First-principles data

[DFT (PBEsol)] tetragonal Ta₇Ni (I4/mmm, #139): average volume per atom = 16.8 Å³/atom
[r2SCAN+rVV10] orthorhombic Fe₂Pd₃Ni₃ (Pmmm, #47), (001) biaxial strain, ε = -1%: average volume per atom = 12.4 Å³/atom
[SCAN] cubic Ni₂SiGe (Fm3̄m, #225), under 4 GPa: average volume per atom = 11.3 Å³/atom
[MACE-MPA-0 (machine-learned potential)] rhombohedral ZnSnS₃ (R3̄, #148): average volume per atom = 23.4 Å³/atom